Computed values

(11-20)-oriented CdZnS₂ surface (R3m, no. 160), 8.0 Å thick / PBE+D3(BJ) / electron affinity χ: 3.94 eV
Sr2Ca2Bi2O (Imm2), (100) surface, 4.8 Å film / PBE+D3 / electron affinity χ: 0.88 eV
(100)-oriented sodium bismuth sulfide surface (Fdd2, no. 43), 8.1 Å thick / DFT (PBE) / electron affinity χ: 3.09 eV
In₂SeS (P2₁/m, no. 11), 2D slab, 1L nanosheet / DFT-LDA / electron affinity χ: 4.04 eV
SnGeO4 (Cmmm), (010) surface, 16.4 Å film / DFT-LDA / electron affinity χ: 6.82 eV
(110)-oriented chalcopyrite magnesium silicon arsenide surface (I-42d, no. 122), 8.4 Å thick / revPBE+D3(BJ) / electron affinity χ: 4.00 eV
(100)-oriented SnGeSiN₄ surface (P2₁/m, no. 11), 14.2 Å thick / PBE+D3(BJ) / electron affinity χ: 4.70 eV
(110)-oriented Pb₂SeTe surface (P4mm, no. 99), 9.5 Å thick / HSE06@PBE / electron affinity χ: 3.80 eV
SrF2 (Pnma), (001) surface, 7.4 Å film / DFT-LDA / electron affinity χ: 0.37 eV
(10-10)-oriented BaCa₂F₆ surface (P-3m1, no. 164), 7.0 Å thick / HSE06@PBE / electron affinity χ: 1.17 eV
MgSnSSe (R3m), (11-20) surface, 7.8 Å film / DFT (PBE) / electron affinity χ: 3.48 eV
GaTe (R3m), sheet, 2 layers / r2SCAN+rVV10 (remark: doubtful) / electron affinity χ: 3.99 eV
(11-20)-oriented GaAlAs₂ surface (P3m1, no. 156), 4.0 Å thick / HSE06@PBE / electron affinity χ: 3.40 eV
(110)-oriented B1 sodium chloride surface, 4.0 Å thick / LAK / electron affinity χ: 1.68 eV [expt.: NaCl (Fm-3m): electron affinity = 0.5 eV (single crystal, from Ag vacuum threshold minus Ag contact barrier, internal photoemission threshold)]
(100)-oriented GeSiN₂O surface (P2₁, no. 4), 19.2 Å thick / HSEsol / electron affinity χ: 3.22 eV
rhombohedral molybdenum disulfide, 2D slab, 1L nanosheet / DFT-LDA / electron affinity χ: 4.38 eV [expt.: MoS2 (P63/mmc): electron affinity = 4 eV]